DFT results

compound; space group; system; method; remark; result
bare Pt(111) slab; -; HfCl4 adsorbed, 1.07 nm² cell; optB88-vdW//r²SCAN+rVV10; "not checked against measurements; its electronic state is in doubt"; molecular adsorption energy (negative if bound) -1.52 eV
bare Mo(110) versus methylated amorphous SiO2 (a model of SiOCH), with 2.8 Si-CH3 and 1.4 OH per nm²; -; "initial uptake of bis(ethylcyclopentadienyl)ruthenium after the inhibitor ethanol (100 Pa; a layer with a one-molecule gap in each cell wherever it stays), precursor at 10 Pa"; transition-state theory on rev-vdW-DF2//r²SCAN+rVV10 (no better than guessing on published processes); "this method missed its lab check on sticking probabilities; first steps on ideal surfaces, not a film's selectivity; one patch of a glass that a learned potential made; the slab may have a lower form; this approach missed its lab check on selectivity; uptake on Mo(110) is rough; uptake on SiOCH is rough"; "log10 of the uptake rate ratio of Mo(110) to SiOCH at 250 °C 8.6; log10 of the uptake rate ratio of Mo(110) to SiOCH at 350 °C 6.5"
H-terminated Si(111) (one H per surface Si atom); -; ordered monolayer of the alkyne C10H18 (Si-H* + R-C≡CH → Si-CH=CHR*, R = octyl), 3.91 molecules per nm², 2 per cell; optB88-vdW on rev-vdW-DF2 geometries; "this kind of calculation missed its lab check; such changes were mostly too negative"; ΔWF upon coating (vacuum-level offset, band bending not included) -0.97 eV
Ta(NtBu)(NEt2)3 adsorbed on amorphous HfO2 with 6.7 OH per nm²; -; coverage 0.42 per nm², reacted: TaC16H40N4 (with H from the surface, on O); RPBE-D3//r²SCAN+rVV10; "not checked against measurements; one small patch, and a learned potential made the glass; other products may be lower"; reactive adsorption energy from the gas (negative if exothermic) -1.86 eV
isolated Tl⁰–Bi⁰ atom pair; -; lowest electronic state found, spin-unrestricted; scalar-relativistic r²SCAN; -; "total spin squared ⟨S²⟩ at an interatomic distance of 0.45 Å 1.00; total spin squared ⟨S²⟩ at an interatomic distance of 0.5 Å 2.01; total spin squared ⟨S²⟩ at an interatomic distance of 0.6 Å 2.00; total spin squared ⟨S²⟩ at an interatomic distance of 0.7 Å 2.00; total spin squared ⟨S²⟩ at an interatomic distance of 0.8 Å 2.00; total spin squared ⟨S²⟩ at an interatomic distance of 0.9 Å 2.00"
reaction 2 PtF6(g) + SiH2I2(g) → Pt2Si(s) + 6 F2(g) + H2(g) + I2(g); -; -; rev-vdW-DF2; this method missed its lab check, putting depositions too far uphill; "reaction energy (electronic) 14.50 eV; thermodynamic driving force as ΔG of reaction at 200 °C, each gas at 1 bar 11.23 eV; thermodynamic driving force as ΔG of reaction at 300 °C, each gas at 1 bar 10.59 eV; thermodynamic driving force as ΔG of reaction at 400 °C, each gas at 1 bar 9.96 eV"
a-InGaZnO (In:Ga:Zn = 5:1:3); -; "Zn atom (bonded to 5 O; 3.82 Å from the defect) at an O vacancy holding two H (charge +2; as one H on metal and a hydroxyl; the missing O was bonded to 3 In and 1 Ga; nearest metals Ga at 1.8 Å, In at 2.3 Å, In at 2.3 Å, In at 2.3 Å and In at 3.5 Å)"; DFT (r2SCAN); "such values missed their lab check; a learned potential made the glass"; "⁶⁷Zn quadrupole coupling C_Q (eQV_zz/h) -6.6 MHz; electric-field-gradient (EFG) asymmetry η 0.43"
substitutional fluorine impurity (F_O) in amorphous In-Ga-Zn-O of composition In:Ga:Zn = 1:1:2; -; at an O site originally bonded to Ga at 1.92 Å, Zn at 1.94 Å, Zn at 2.03 Å, In at 2.20 Å, Fermi level at the conduction band minimum, against ½F2 and ½O2; hybrid DFT (HSE06); "a learned potential made the glass; not checked against measurements; one site in one model"; ΔE_f (charge +1) -0.61 eV
amorphous Ta2O5 surface bearing 4.7 OH groups per nm²; -; reaction O-H* + RuCpEt(CO)2 → O-RuEt(CO)2* + CpH (RuCpEt(CO)2 = dicarbonyl(cyclopentadienyl)(ethyl)ruthenium), 1.27 nm² cell; HSE06-D3(BJ)//r²SCAN+rVV10; "not checked against measurements; one patch of a glass that a learned potential made; the slab has a lower form"; "E(adsorbed products) − E(separated reactants) -0.28 eV; reaction energy between isolated reactants and isolated products 0.75 eV; reaction energy for desorption of the gaseous product 1.03 eV"
gas-phase dissociation SiCl4(NHMe2)⁻ → SiCl3(NHMe2) + Cl⁻; -; -; ωB97M-V//ωB97X-D3(BJ); not checked against measurements; ΔE of dissociation at 0 K 1.40 eV
GaNi; Pm-3m; glide on (112) with slip vector 1/2[11-1]; DFT (r2SCAN); -; magnitude of the slip vector 2.492 Å
Ru adatom at a close-packed Mo(110) step; -; -; RPBE; -; E(step foot) − E(terrace) -0.161 eV
amorphous Si3N4 with surface densities of 4.3 NH2 and 4.3 NH per nm²; -; inhibitor layer of CF3C2H4SH (bound by CF3C2H4SH + NH2* → C3H4SF3* + NH3), 1.16 nm² cell; r²SCAN+rVV10; "this method missed its lab check on layers' densities and losses; one patch of a glass that a learned potential made; the slab has a lower form; this layer may not form"; saturation packing density, limited by available sites or by a loss of over 0.6 eV in energy gain relative to the first molecule 3.4 molecules per nm²
BN* dissociation to B* and N* on the Al/Sc-terminated Al3Sc(111) surface; -; -; harmonic transition-state theory on r²SCAN+rVV10//rev-vdW-DF2; "the same calculation in rev-vdW-DF2 missed its lab check on barriers; the surface itself rearranges"; "log10 k_f(200 °C) in s⁻¹ -2.3; log10 k_f(300 °C) in s⁻¹ 0.4; log10 k_f(400 °C) in s⁻¹ 2.3"
gaseous SeF6; -; name: selenium hexafluoride; ωB97M-V without VV10//ωB97X-D3(BJ); -; molecular dipole moment 0.00 D
gas-phase ion-pair formation e⁻ + Si(iBu)F3 → SiF3⁻ + iBu⁺ (rearranged) + e⁻; -; -; PBE0-D3(BJ)//ωB97X-D3(BJ); not checked against measurements; reaction threshold energy from thermochemistry at 0 K 8.20 eV
gaseous LaCl3(C2H4); -; name: trichloro(ethylene)lanthanum; binary-encounter-Bethe (BEB) theory on Hartree-Fock orbitals with an ωB97M-V threshold; "not checked against measurements; Hartree-Fock's electronic state may differ from DFT's"; "electron-impact ionisation rate coefficient for Maxwellian electrons at kT = 2 eV 3.8e-16 m³/s; electron-impact ionisation rate coefficient for Maxwellian electrons at kT = 3 eV 3.6e-15 m³/s; electron-impact ionisation rate coefficient for Maxwellian electrons at kT = 5 eV 2.6e-14 m³/s; electron-impact ionisation rate coefficient for Maxwellian electrons at kT = 10 eV 1.3e-13 m³/s"
4H-SiC; P63mc; N on C's site next to interstitial F, 4H polytype, charge 0, on the C site with 4 Si at 1.89 Å, atom: F with 3 Si at 1.80 to 1.98 Å, 1 N at 2.21 Å and 4 C at 2.26 to 2.29 Å, part of the defect; HSE06 ΔSCF on r²SCAN geometries; such values missed their lab check, which had only other elements; F 1s XPS chemical shift vs. F on the C site (q = +1) -1.75 eV
the aqueous cleavage of the Al-N bond of Al(OH)2(H2O)-NHAl(OH)2(H2O) (a cluster model of AlN) by HF2⁻; -; 3 further explicit waters, etchant at 1 mol/L, a path on which the metal first binds the new group; PBE0-D3(BJ)/SMD//B3LYP-D4; "this method missed its lab check; the metal has fewer neighbors than in many solids, so may react far more easily than its film; the metal may hold too few waters; ωB97M-V's barriers on metals are below measured ones; forms with a further bridge, which can be much lower, were left out"; "Δ‡G at 25 °C (greatest increase from the reactants or any preceding local minimum) 43.8 kJ mol⁻¹; log10 of the Eyring rate constant per bond (s⁻¹) at 25 °C and 1 M etchant 5.1"
SiClF2(a) → SiF2(a) + Cl(a) on the Si-terminated (110) face of Mo3Si; -; -; harmonic transition-state theory on optB88-vdW//rev-vdW-DF2; the same calculation in rev-vdW-DF2 missed its lab check on barriers; "log10 k_f(200 °C) in s⁻¹ 8.4; log10 k_f(300 °C) in s⁻¹ 9.2; log10 k_f(400 °C) in s⁻¹ 9.8; log10(k_rev/s⁻¹) at 300 °C, per site at unit coverages 12.0"
amorphous In-Ga oxide (In:Ga = 1:5); -; "O atom (bonded to 1 In and 2 Ga; 3.52 Å from the defect) at interstitial H (charge +1; as a hydroxyl; nearest metals In at 2.4 Å, Ga at 2.5 Å, In at 2.6 Å, Ga at 3.0 Å and Ga at 3.4 Å)"; HSE06 on r²SCAN geometries; "such values missed their lab check; a learned potential made the glass"; oxygen-17 quadrupolar coupling C_Q 6.02 MHz
excess K atom in non-crystalline In2O3; -; Fermi level at mid-gap; HSE06 on r²SCAN geometries; "not checked against measurements; a learned potential made the glass"; equilibrium charge state 1 e
a regular Si-Si bond near the interface of SiO2 on Si0.75Ge0.25(001) strained to Si; -; 1.6 Å into the Si0.75Ge0.25 from interface 1, total charge 0, reaction: Si-Si + H2 → Si-H + H-Si; r²SCAN + transition-state theory with a kT/h prefactor; "one path at one site in one model; not checked against measurements"; "base-10 logarithm of the reverse rate constant (s⁻¹) including zero-point energy at 125 °C -5.6; base-10 logarithm of the reverse rate constant (s⁻¹) including zero-point energy at 400 °C 2.2"
CH3N(C)CH2 adsorbed on Al/Co-terminated CoAl(110); -; -; RPBE//rev-vdW-DF2; the same calculation in rev-vdW-DF2 missed its lab check; E_form (ref. CH4(g), NH3(g), H2(g)) 4.29 eV